Computed values

Within RPBE, Al2S2Se (P-3m1) (remark: doubtful: it includes the strain energy of another functional's geometry) is found to have a ΔE_f of -0.71 eV atom⁻¹.

A free-standing 2D crystal of BrPV (ε_biax = -1% in plane) was studied in DFT-LDA, where its density of states within about 0.2 eV of the Fermi energy equals 1.065 states/eV per atom.